At the r2SCAN+D3(BJ)-ATM+SOC level, orthorhombic Cu3Zn2Al (Cmmm) shows a volume per atom of 12.4 Å^3/atom.

At the LDA level, tetragonal KMgTlF4 (I4mm) shows a volume per atom of 14.4 Å^3/atom.

According to MS0, Sr2Lu2AgAuS6 (Amm2) has a volume per atom of 22.3 Å^3/atom.

According to r2SCAN, PbSnSSe (R3m) (at 1.5 GPa) has a volume per atom of 26.3 Å^3/atom.

At the r2SCAN level, cubic zinc fluorotitanate (ZnTiF6) (Fm-3m) ((001) biaxial strain, ε = -3%) shows a volume per atom of 13.9 Å^3/atom.

At the PBEsol level, rhombohedral RbSbTe2 (R-3m) shows a volume per atom of 36.3 Å^3/atom.

At the LDA level, hexagonal ScTiIr (P-62m) shows a volume per atom of 17.1 Å^3/atom.

At the vdW-DF2 level, cubic Y4AsN3 (Pm-3m) shows a volume per atom of 18.4 Å^3/atom.